ordered In₀.₅Al₀.₅N (P3m1, No. 156), (11-20) surface plane, 6.6 Å film
functional: PET-MAD-S 1.6 (machine-learned potential)
surface energy σ: 1.52 J m-2

ordered PbZr₀.₅Ti₀.₅O₃ (Amm2, No. 38)
functional: MACE-MPA-0+D3(BJ) (machine-learned potential)
volume per atom: 13.9 Å^3/atom

ordered TiSn₀.₅Ge₀.₅O₄ (Immm, No. 71)
functional: rigid-ion Morse (force field)
incompressibility: 232 GPa

BiSb3Se3Te3 (Pm), sheet, 2 layers
functional: LAK
remark: doubtful
ionization potential: 4.57 eV

Cu₃Co₃S₄Se₂ (P3m1, No. 156), zinc dopant on a cobalt site (site 2 of 3), 1 in 9
functional: MACE-MPA-0 (machine-learned potential)
substitutional energy: -0.28 eV

Nb₂CN (R-3m, No. 166), (11-20) surface plane, 6.3 Å film
functional: MACE-MPA-0 (machine-learned potential)
surface energy σ: 2.23 J m-2

dimagnesium silicate (Mg₂SiO₄) (P-3m1, No. 164), nitrogen dopant on an oxygen site (site 2 of 2), 1 in 24
functional: DFT (PBEsol)
length of lattice vector a: 5.958 Å
unit cell dimension c: 4.808 Å
average nearest-neighbor distance at the doped site: 1.738 Å
per-atom volume change ΔV/V0: 0.583 %

defect chalcopyrite cadmium selenogallate, gold dopant on a cadmium site, 1 in 5
functional: TPSS
remark: doubtful: the moment doesn't fit the electron count, so bands are partly filled on this k-mesh
net μ_spin per cell: 0.552 Bohr magnetons
largest on-site spin moment: 0.115 Bohr magnetons

Ni2AuAg (C2/m), (010) surface, 5.5 Å film
functional: DFT (PBE)
nearest-neighbor distance averaged over all atoms: 2.518 Å
height difference between the highest and lowest nuclei in the film: 4.507 Å
shortest interatomic distance: 2.430 Å

MgLiP (P-62m), (10-10) surface, 5.7 Å film
functional: HSE06@PBE
ionization potential: 4.37 eV

SiO2 (I41/amd), N substituting for O, 25% N
functional: rSCAN
net μ_spin per cell: 1 Bohr magnetons
largest on-site spin moment: 0.618 Bohr magnetons

WSTe (R3m, No. 160), two-dimensional crystal, 4 layers
functional: PBE+D3(BJ)
remark: doubtful
work function Φ: 5.68 eV

Li₂AgSn (F-43m, No. 216), palladium dopant on a silver site, 1 in 8
functional: DFT (PBE)
substitutional energy: -0.74 eV

ScSbSeTe₂ (R3m, No. 160), two-dimensional crystal, 1 layer
functional: PBE+D3(BJ)
cleavage energy Ecl: 0.60 J m-2

Ga₆P₂AsSb₃ (Pm, No. 6), neutral antisite arsenic on the phosphorus sublattice (site 1 of 2), 24-atom cell, from the pure elements
functional: MACE-MPA-0 (machine-learned potential)
energy of formation: 0.07 eV

InGa2N3 (P3m1), Mn substituting for Ga (site 3 of 4), 1 in 12
functional: DFT (PBEsol)
length of lattice vector a: 3.306 Å
unit cell dimension c: 16.12 Å
average nearest-neighbor distance at the 4-coordinate dopant site: 1.985 Å
per-atom volume change ΔV/V0: 0.164 %

MgCdZnCuO4 (Pm)
functional: DFT-LDA
remark: doubtful: it includes the strain energy of another functional's geometry
enthalpy of mixing ΔH_mix from the Pm end members MgCdZn₂O₄ and MgCdCu₂O₄: 19.87 meV/atom

LaNiZn (P-62m), (10-10) surface, 12.3 Å film
functional: r²SCAN+rVV10
electronic DOS in a window of about ±0.2 eV centered on the Fermi energy: 0.765 states/eV per atom

Ga₃As₂Sb (I-4m2, No. 119), (100) surface plane, 4.2 Å film
functional: DFT (PBE)
calculated Eg^dir: 0.970 eV

Ti3AlO6 (R3)
functional: MACE-MPA-0 (machine-learned potential)
volume per atom: 10.2 Å^3/atom

ZrPt₂Se₂S₄, two-dimensional crystal
functional: HSE06@PBE
electron affinity χ: 4.45 eV

spinel nickel orthogermanate
functional: DFT (PBEsol)
remark: doubtful
formation energy per atom: -0.96 eV/atom

ordered In₀.₅Ga₀.₅P₀.₅As₀.₅ (Cm, No. 8), sulfur dopant on a phosphorus site (next to 3 Ga and 1 In), 1 in 8
functional: RPBE
remark: doubtful: it includes the strain energy of another functional's geometry
substitutional energy: -0.05 eV

ordered Si₀.₇₅Ge₀.₂₅O₂ (C2, No. 5), neutral antisite germanium on the silicon sublattice (site 1 of 2), 24-atom cell
functional: PBEsol+D3(BJ)
calculated largest Eg near the Fermi energy: 4.518 eV
calculated highest occupied to lowest unoccupied eigenvalue gap: 4.518 eV